DFT results

crystal & case & method & remark & result \\
\hline
OH-terminated amorphous SiO2 (4.1 OH nm⁻²) & band of the rock of CH3 bonded to Si (mixed with the symmetric Si-O stretch of O bonded to two Si; the 2nd highest in wavenumber of 3 such; 2 modes per cell) at the reacting site after the step O-H* + O-SiMe2(NMe2)* → (O)2SiMe2* + HNMe2 (earlier: SiMe2(NMe2)2 binds at O-H and loses NMe2 as HNMe2), computational cell 1.5 nm² in area & PBEsol & such values missed their lab check in r2SCAN+rVV10; one small patch, and a learned potential made the glass; the product may have lower forms & harmonic wavenumber (intensity-weighted mean) 737 cm-1 \\
clean Si(111)-2×2 with adatoms & band of the antisymmetric Ge-H stretch of GeH3 bonded to Si (2 modes per cell) at the reacting site after the step GeH4(g) → GeH3* + H* (at an adatom and the nearest rest atom (bare Si and bare Si)), computational cell 1.5 nm² in area & r²SCAN+rVV10 & the product may have lower forms & harmonic wavenumber (intensity-weighted mean) 2145 cm-1; anharmonic wavenumber (Morse estimate) 2067 cm-1; harmonic wavenumber with D in place of H 1529 cm-1 \\